r2SCAN+rVV10 gives a substrate-free ultrathin film of anatase-type TiO₂ (parent space group I41/amd, (101) orientation, 4 cation layers) (bare slab subjected to a biaxial strain of +2%) (remark: not checked against measurements; the k-mesh can miss a band edge) an ionisation energy (mean of both faces) of 7.75 eV, an electron affinity (mean of both faces) of 5.07 eV and a calculated band gap (counting any surface states) of 2.7 eV.